Q: What does r2SCAN give for the 193Ir Mössbauer effect in intermetallic V2RuIr (Cmcm, orthorhombic)?
A: The quadrupole splitting ΔE_Q of Ir is 0.71 mm/s, the Ir-site V_zz is 4.33 ×10²¹ V/m² and the quadrupole asymmetry parameter for iridium is 0.60.

Q: What does r2SCAN give for the 197Au Mössbauer effect in intermetallic La6Pt5Au (C2/m, monoclinic)?
A: The quadrupole splitting ΔE_Q of Au is 0.13 mm/s, the Au-site V_zz is 1.14 ×10²¹ V/m² and the quadrupole asymmetry parameter for gold is 0.82.

Task: estimate the r2SCAN result for the 197Au Mössbauer effect in intermetallic Pd4AuZn5 (P4/mmm, tetragonal).
Answer: quadrupole splitting ΔE_Q of Au 0.99 mm/s, Au-site V_zz 9.31 ×10²¹ V/m² and quadrupole asymmetry parameter for gold 0.00

Q: What does r2SCAN give for the 197Au Mössbauer spectrum of Mg8AgAu2 (Immm)?
A: The quadrupole splitting ΔE_Q of Au is -0.46 mm/s, the Au-site V_zz is -4.12 ×10²¹ V/m² and the quadrupole asymmetry parameter for gold is 0.56.

Q: What does r2SCAN give for the 197Au Mössbauer spectrum of Au2GaAl6 (Immm)?
A: The quadrupole splitting ΔE_Q of Au is -0.19 mm/s, the Au-site V_zz is -1.68 ×10²¹ V/m² and the quadrupole asymmetry parameter for gold is 0.54.

Task: estimate the r2SCAN result for the 193Ir Mössbauer spectrum of CrFe2Ir (I-4m2).
Answer: quadrupole splitting ΔE_Q of Ir 0.90 mm/s, Ir-site V_zz 5.81 ×10²¹ V/m² and quadrupole asymmetry parameter for iridium 0.00

Q: What does r2SCAN+rVV10 give for the 197Au Mössbauer effect in francium silver gold sulfide FrAgAu2S2 (C2/m, monoclinic)?
A: The quadrupole splitting ΔE_Q of Au is -5.36 mm/s, the Au-site V_zz is -50.4 ×10²¹ V/m² and the quadrupole asymmetry parameter for gold is 0.13.

Task: estimate the r2SCAN result for the 193Ir Mössbauer effect in intermetallic Rh5IrPt6 (Immm, orthorhombic).
Answer: quadrupole splitting ΔE_Q of Ir 0.05 mm/s